{"formula": "TiNbRu3Al (010) surface", "sg": "Amm2", "case": "6.4 Å film", "xc": "vdW-DF-cx", "electronic DOS in a window of about ±0.2 eV centered on the Fermi energy [states/eV per atom]": 0.671}
{"formula": "Ti2Rh3", "case": "(001) film, about 8 Å thick, with Co for the outermost Rh", "xc": "r²SCAN+SOC", "remark": "doubtful", "WF [eV]": 4.49}
{"formula": "ScGa2Al3N6", "sg": "P3m1", "case": "neutral Ga-on-Al antisite (site 1 of 3), 36-atom cell, from the pure elements", "xc": "PBEsol", "ΔEf [eV]": 1.73}
{"formula": "SrCaRuH6", "sg": "F-43m", "xc": "HSE06", "calculated bandgap [eV]": 3.80}
{"formula": "Ta3Mo5", "sg": "R3m", "xc": "PBEsol", "electronic DOS in a window of about ±0.4 eV centered on the Fermi energy [states/eV per atom]": 0.570}
{"formula": "SrAg3Ga2", "sg": "C2/m", "xc": "PET-OMat-S (machine-learned potential)", "V/N [Å³ per atom]": 22.0}
{"formula": "K2AgNiBr6", "sg": "R-3", "xc": "HSE06", "electronic DOS in a window of about ±0.2 eV centered on the Fermi energy [states/eV per atom]": 0.123, "spin polarization near the Fermi level [%]": 100, "max. atomic spin moment ms [μB]": 1.414}
{"formula": "Sr2YSbO6 (11-20) surface", "sg": "R-3", "case": "5.9 Å film", "xc": "r²SCAN", "electron affinity χ [eV]": 2.71}